Computed values

CaLu₂ZrTe₆ in C2/m, monoclinic, start: r²SCAN, carriers: electrons; G₀W₀@r2SCAN, with spin-orbit coupling where it matters, at 300 K; electron DOS effective mass (G0W0): 1.05 m_0
LiHgZn₃InS₆ in Pm, monoclinic, start: r²SCAN, carriers: electrons; G₀W₀@r2SCAN, with spin-orbit coupling where it matters, at 300 K; electron DOS effective mass (G0W0): 0.20 m_0